First-principles data

Compound & Space group & Case & Theory & Result \\
\hline
In2AsP & I-42d & substitutional Mg impurity at the In site, growth conditions giving the lowest defect formation energy & r2SCAN+rVV10 with HSE06 band edges & E_form (EF at midgap) 0.60 eV \\
SnGeTe2 & R3m & substitutional In impurity at the Sn site & DD-RSH-CAM & (0/−1) acceptor level above the valence band 0.00 eV; (0/−1) acceptor level below the conduction band 0.19 eV \\